Computed values

r2SCAN meta-GGA run on monoclinic ordered Hf₀.₅Zr₀.₅O₂ (No. 7), vacancy-hydrogen pair (Va_O–Hᵢ), polar orthorhombic phase, alternating Hf and Zr (001) planes, -2 charge state, 3-fold coordinated O site, C1 symmetry finished: defect bond length d_H-Zr (shortest) = 1.994 angstrom, net integrated spin magnetization = 1 μB